We ran optB88-vdW//rev-vdW-DF2 on PF* dissociation to F* and P* on the Co/Si-terminated CoSi<sub>2</sub>(110) surface (remark: the same calculation in rev-vdW-DF2 missed its lab check) and found that its barrier height from the adsorbed reactant to the transition state is 0.30 eV.
When an O atom (bonded to 4 In; 3.16 Å from the defect) at an O vacancy holding two H (charge 0; as two H on metals; the missing O was bonded to 2 In, 1 Ga and 1 Zn; nearest metals In at 2.0 Å, In at 2.2 Å, Ga at 2.3 Å, Zn at 2.8 Å and Ga at 3.3 Å) in amorphous In-Ga-Zn-O (In:Ga:Zn = 3:1:2) is calculated with r²SCAN (remark: not checked against measurements; a learned potential made the glass; includes a lasting rearrangement of the glass; with the core hole its sign may differ), the initial-state O 1s core-level shift (CLS) from the mean O binding energy in the defect-free film is 0.11 eV and the initial-state ΔBE(O 1s) vs. the same atom without the defect is 0.01 eV.
We ran r²SCAN+rVV10 on a single Cl atom on suspended graphene containing a hexavacancy (one C6 ring removed) (at its landing spot on the sheet) and found that its m<sub>opp</sub>,max within the PAW sphere is 0.56 μ_B and its largest site-projected magnetic moment, absolute value within its PAW sphere is 0.57 μ_B.
When one Na atom on free-standing monolayer 1H-MoS<sub>2</sub> with one S vacancy in the top face, under 6% biaxial tensile strain (at the first-order saddle point of the penetration path) is calculated with r²SCAN+rVV10, the z − z<sub>mid</sub>, with z<sub>mid</sub> the mid-plane of the sheet is -0.72 Å, the atoms-in-molecules (AIM) charge on Na is 0.81 e, the μ_Na (Hirshfeld) is 0.03 μ_B, the spin moment of the whole cell (N↑ − N↓) is 1 μ_B, the d<sub>min</sub>(Na–S) is 2.38 Å and the d<sub>min</sub>(Na–Mo) is 2.59 Å.
When a surface Ru atom (bonded to 2 H and 9 Ru, and to C of the adsorbate; 0.1 Å above the adsorbate-free surface's top heavy atom) beside intact adsorbed CF2 on H_fcc/Ru(0001) at θ_H = 1 (areal coverage of 0.99 per square nanometer) is calculated with r²SCAN+rVV10 (remark: at best metastable, as a reacted form is lower; a bond of the surface opens), the shortest Ru–H bond is 1.81 Å, the d<sub>max</sub>(Ru–H) is 1.83 Å, the length of the shortest ruthenium–ruthenium bond is 2.64 Å, the length of the longest ruthenium–ruthenium bond is 2.78 Å and the ruthenium–carbon bond distance to the adsorbate is 2.05 Å.
When the reaction Mg(NH2)* + F* → Mg vacancy + MgF(NH2)(g) at a top Mg atom (originally bonded to 5 F) on (110) surface of MgF<sub>2</sub> (1.58 nm² supercell) is calculated with RPBE//r²SCAN+rVV10 (remark: not checked against measurements; a state may be metastable), the etch product desorption energy is 3.79 eV.
We ran r²SCAN on polar orthorhombic (Pca21) ZrO2 with Sn on 6.25% of the cation sites ((001) film at +2% biaxial strain, one quasi-random Zr30Sn2O64 cell, uniform polarization reversal with oxygen crossing the cation planes, through Pbcm) (remark: the same calculation in r2SCAN+rVV10 missed its lab check; real films switch at far lower fields) and found that its homogeneous-switching coercive field from the path's steepest slope, forward is 14.7 MV/cm and its backward intrinsic coercive field (maximum-slope estimate from the switching path) is 14.7 MV/cm.
We ran r²SCAN+rVV10//rev-vdW-DF2 on TaI5 adsorbed on Al-terminated Al3Ta(110) precovered with 3.6 CH3CH(CH2)CH3 per nm² (1.4 nm² cell) (remark: a rough estimate, and no saddle) and found that its penetration barrier through the adlayer, relative to the gas-phase molecule is 1.48 eV.
When a substitutional magnesium impurity at the aluminum site next to a substitutional gallium impurity at the aluminum site in corundum (Al<sub>2</sub>O<sub>3</sub>) (charge +2, spin 3/2, about C1 symmetry, nucleus: O with 4 Al at 1.87 to 2.02 Å, 4.47 Å from the atom with the most spin) is calculated with HSE06, the local p-channel spin population (PAW-sphere projection) is 0.113 electrons.
We ran r²SCAN+rVV10 on the reaction Al-N + CH3OH → Al-OCH3 + H-N of one molecule with one Al-N bond in amorphous AlN (at one 1.92 Å bond picked as typical, with the attacked Al bonded to 4 N, and the leaving N to 4 Al at angles of 102°, 106° and 124° to the bond, before the molecule comes) (remark: a learned potential made the glass) and found that its net Bader charge of the aluminum atom under attack is 2.40 e and its QTAIM charge of the leaving N atom is -2.39 e.
We ran PBEsol ΔSCF on r²SCAN+rVV10 geometries on a surface O atom (bonded to H and Hf, and to Si of the adsorbate; accepting an H bond from O, donating an H bond to Cl; 0.1 Å above the adsorbate-free surface's top heavy atom) beside reacted Si2Cl6 (split into Cl4Si2 (on O) and 2 × Cl (on Hf)) on hydroxylated (-111) facet of m-HfO<sub>2</sub> bearing 2.3 terminal and 2.3 bridging OH groups plus 2.3 adsorbed H<sub>2</sub>O per nm² (areal coverage of 0.76 per square nanometer) (remark: its lab check passed, but had no case like this; other products may be lower) and found that its BE(O 1s) relative to E<sub>vac</sub> of the surface prior to adsorption (single-line experimental calibration) is 537.29 eV and its binding energy offset of the oxygen 1s photoemission peak from the substrate's own peak is 2.40 eV.
We ran HSE06 on a substitutional chlorine impurity at the selenium site in B1 PbSe (chemical potentials referenced to the elemental phases) (remark: not checked against measurements) and found that its formation energy (E<sub>F</sub> = E<sub>g</sub>/2) is -0.72 eV, its energetically most favorable charge state, Fermi level halfway between VBM and CBM is 1 e and its formation energy in the +1 charge state with the Fermi level at the valence band maximum is -1.08 eV.
When the Zn-O bond-breaking reaction between H<sub>3</sub>PO<sub>4</sub> and Zn(OH)(H<sub>2</sub>O)<sub>2</sub>-OSn(OH)<sub>3</sub> in water (model cluster for oxides of In, Ga, Zn or Sn, including IGZO and ITO) (3 additional explicit water molecules, 1 M etchant, pathway in which the metal first binds the incoming group) is calculated with r²SCAN-D4/SMD//B3LYP-D4 (remark: this method missed its lab check; includes the metal's uptake of water; the metal may hold too few waters; forms with a further bridge, which can be much lower, were left out), the ΔG of the reactant complex vs. separated reactants (25 °C) is -144.2 kJ mol⁻¹, the G<sub>rel</sub> of the intermediate after coordination of a new non-water ligand to the metal and before bond cleavage (25 °C, reference: separated reactants) is -144.5 kJ mol⁻¹, the Gibbs energy of the Zn–O cleavage transition state (TS2) at 25 °C measured from the reactants at infinite separation is -129.4 kJ mol⁻¹ and the ΔG of the product complex vs. separated reactants (25 °C) is -136.2 kJ mol⁻¹.
When an H on metal at an O vacancy holding one H (charge -1; with two electrons trapped on metals) in amorphous InGaZnO<sub>4</sub> is calculated with LAK on r²SCAN geometries (remark: such values missed their lab check, which had only other elements; a learned potential made the glass; most sites may ionize in a larger cell; some sites aren't minima in HSE06; some sites include a lasting rearrangement of the glass; most sites are probably less stable than at charge +1), the size of the quadrupole coupling C_Q of ²H, mean over the 9 sites where it's bonded to 2 In is 0.066 MHz, the site-averaged ²H quadrupolar coupling magnitude abs(C_Q) over 7 sites bonded to 1 In and 1 Ga is 0.076 MHz, the site-averaged ²H quadrupolar coupling magnitude abs(C_Q) over 13 sites bonded to 1 In and 1 Zn is 0.059 MHz and the size of the quadrupole coupling C_Q of ²H, mean over the 7 sites where it's bonded to 2 Zn is 0.070 MHz.
We ran HISS on one F atom replacing one O atom in amorphous Ga-Zn oxide (Ga:Zn atomic ratio 1:2) (4-fold O site, pre-defect Zn–O distances 1.96/1.97/1.99/2.00 Å) (remark: a learned potential made the glass; not checked against measurements; one site in one model) and found that its Fermi level, counted upwards from the conduction band minimum, at which the ion takes two electrons and parts into a neutral O vacancy and a distant ion (charge +1) is -0.02 eV.
When a regular O atom (as a self-trapping site) near the interface of amorphous HfO2 on amorphous In3GaZn2O8 (z = 4.3 Å into a-In<sub>3</sub>GaZn<sub>2</sub>O<sub>8</sub> (z = 0 at interface 2), bonding neighbors: 3 In) is calculated with HSE06 (remark: one site in one model; shallow levels aren't counted), the charge state stable throughout the band gap of amorphous In<sub>3</sub>GaZn<sub>2</sub>O<sub>8</sub> is 0.00 e.
When an O vacancy near the amorphous SiO<sub>2</sub>/β-Ga<sub>2</sub>O<sub>3</sub>(-201) interface (z = 1.3 Å into a-SiO<sub>2</sub> (z = 0 at interface 2), bonding neighbors: 2 Si) is calculated with HSE06 (remark: one site in one model; this method missed its lab check), the isotropic Si-29 hyperfine coupling constant of the atom with the largest spin density, charge state +1 is -1230.8 MHz.
When the 48 In atoms in amorphous In-Ga-O with In:Ga = 2:1 (pristine, quenched model 5) is calculated with r²SCAN (remark: not checked against measurements; a learned potential made the glass), the site-to-site standard deviation of the initial-state indium 1s core-level shift is 0.28 eV, the lowest initial-state In 1s core-level shift (CLS) with respect to the mean binding energy is -0.48 eV and the largest upward shift of the In 1s core-level binding energy from its site-averaged value (initial-state model) is 0.72 eV.
We ran PBEsol on Nb diffusion along the Σ13 (431)[-111] STGB in bcc Mo (remark: the same calculation in r2SCAN missed its lab check) and found that its diffusion barrier of the Nb_MoV_Mo pair along [-111] is 1.56 eV, its diffusion barrier of the Nb_MoV_Mo pair along [2-57] is 1.82 eV, its Nb interstitial/interstitialcy migration energy, [-111] direction is 1.60 eV and its Nb interstitial/interstitialcy migration energy, [2-57] direction is 1.60 eV.
We ran RPBE//r²SCAN+rVV10 on the reaction Ga* + 3 F* + en(g) → Ga vacancy + GaF3(en)(g) (en = ethylenediamine) at a top Ga atom (originally bonded to 5 F) on GaF<sub>3</sub>(01-12) (5-fold-coordinated site) (2.01 nm² supercell) (remark: not checked against measurements) and found that its ΔE<sub>rxn</sub> per atom removed (overall reaction) is 0.85 eV.
When a vacancy next to selenium on a lattice site in diamond (C) (in the most stable geometry along its diffusion pathway) is calculated with HSE06 (remark: depends on the cell's size; a rival form or path lies close; the same calculation in r2SCAN missed its lab check), the algebraically smallest eigenvalue of P<sub>ij</sub>, the elastic dipole tensor, in the 0 charge state (positive if the crystal expands) is -20.2 eV, the middle principal value of the elastic dipole tensor P<sub>ij</sub> at q = 0 (positive = expands the crystal) is 31.1 eV and the P<sub>1</sub> in the 0 charge state (elastic dipole principal values ordered P<sub>1</sub> ≥ P<sub>2</sub> ≥ P<sub>3</sub>, positive for dilatation of the crystal) is 31.1 eV.
We ran HSE06 on Ir on Mo's site in 2H-MoS2 (P63/mmc) (remark: spin-orbit coupling matters here, and is left out; less sure for a partly filled d or f shell) and found that its (+1/0) CTL below the CBM is 0.89 eV and its (0/-1) CTL below the CBM is 0.53 eV.
We ran PBEsol on the band of the bend of OH bonded to Si (mixed with the Si-O stretch of OH bonded to Si; motion of the slab's own bonds; the lower in wavenumber of 2 such; one mode per cell) at the reacting site before the step Hf-O-H* + SiMe3(NMe2) → Hf-O-SiMe3* + HNMe2 (earlier: HfCl4 binds at O-H and loses Cl as HCl, then H2O replaces the grafted group's Cl with OH, releasing HCl (three times)) on α-cristobalite SiO<sub>2</sub>(101) with a single-silanol density of 4.9 nm⁻² (1.6 nm² surface cell) (remark: not checked against measurements; rough, from few k-points) and found that its per-cell infrared absorption intensity summed over x and y in the surface plane is 70 km/mol.
We ran r²SCAN+rVV10 on an m-ZrO<sub>2</sub> (001) slab in vacuum (P21/c, 6 cation layers) (2×1, no adsorbates, 1 Ta_Zr + 1 N_O / 54 Å², dopants in the outermost cation layer) (remark: this method missed its lab check) and found that its Ta dopant segregation energy from the center of the film (negative favors segregation) is -0.657 eV per Ta.
We ran r²SCAN on an In atom (bonded to 5 O; to 6 O without the defect; 2.27 Å from the defect) at an O vacancy holding one H (charge +1; as H on metal; the missing O was bonded to 3 In and 1 Zn; nearest metals Zn at 1.8 Å, In at 2.2 Å, In at 2.3 Å, In at 2.8 Å and In at 2.9 Å) in amorphous In-Zn-O with In:Zn = 1:1 (remark: such values missed their lab check, which had only other elements; a learned potential made the glass) and found that its C_Q(¹¹⁵In) is -158 MHz and its η<sub>Q</sub> is 0.60.
When a substitutional silicon impurity at the lanthanum site next to a substitutional germanium impurity at the lanthanum site in A-La<sub>2</sub>O<sub>3</sub> (defect charge 0, near-Cs geometry, strictly C1) is calculated with PBEsol at r²SCAN's lattice, the average Si–O bond length over 4 bonds to the defect Si is 1.668 Å.
We ran r²SCAN on r²SCAN+rVV10 geometries on the reaction Si-O + NH3 → Si-NH2 + H-O of one molecule with one Si-O bond in a-HfSiO<sub>4</sub> (site-averaged over 3 representative bonds) (remark: barely checked against measurements; a learned potential made the glass; probably about 0.2 eV too low, to judge by coupled cluster on molecules; the search is unsure in glasses with a metal; at some sites the attacked bond doesn't fully break; the search may have missed a lower form; includes the molecule's move from another atom, where it may react more easily; at some sites a higher saddle may lie on the way) and found that its reaction barrier measured from the molecule's most stable state beside the bond is 2.42 eV.
When an O vacancy near the interface of Al<sub>2</sub>O<sub>3</sub>/SiO<sub>2</sub> on Si(001) (1.4 Å from the lower Si(001) interface (interface 4) into the amorphous SiO<sub>2</sub>, bonded to 2 Si atoms) is calculated with TASK (remark: one site in one model; includes a wider rearrangement of the stack; the same calculation in HSE06 missed its lab check), the effective correlation energy U for defect charge q = +1 is -1.49 eV.
We ran RPBE on Zn substituting for Sc at the Σ5 (310)[001] symmetric tilt grain boundary in L12 Al<sub>3</sub>Sc (0.95 solute atoms/nm²) (remark: not checked against measurements) and found that its segregation energy from the same sort of site in bulk Al<sub>3</sub>Sc (negative if bound) at the most stable site is -0.87 eV.
We ran ωB97M-V/SMD//B3LYP-D4 on transition state 2 of the Zr(OH)<sub>3</sub>-OZr(OH)<sub>3</sub> + HF<sub>2</sub>⁻ reaction in aqueous solution (Zr–O scission, cluster model of ZrO<sub>2</sub>) (no further explicit waters, etchant at 1 mol/L, a path on which the metal first binds the new group; at this point: Zr-F forms) and found that its Wiberg bond order between the central Zr and the leaving O is 0.98, its IAO-derived charge of the zirconium center is 1.84 e, its q<sub>IAO</sub>(leaving O) is -0.85 e and its Wiberg index of the developing Zr···F bond is 0.05.
We ran r²SCAN on an O atom (bonded to 1 In and 2 Ga at 1.86 to 2.18 Å) in amorphous In-Ga-Zn-O (In:Ga:Zn = 1:4:1) (pristine, quenched model 8) (remark: such values missed their lab check; a learned potential made the glass; the sign means little, as η is near 1) and found that its ¹⁷O C_Q is 4.57 MHz and its η<sub>Q</sub> is 0.90.
When the elementary step *SiI<sub>3</sub>OCH(CH<sub>3</sub>)<sub>2</sub> → *SiI<sub>2</sub>OCH(CH<sub>3</sub>)<sub>2</sub> + *I on the Si/Ti-terminated (131) facet of TiSi<sub>2</sub> (C54 structure, a < b < c) is calculated with r²SCAN+rVV10//rev-vdW-DF2 (remark: not checked against measurements; an adsorbate has partly split), the ΔE<sub>rxn</sub> (species adsorbed separately) is -1.32 eV.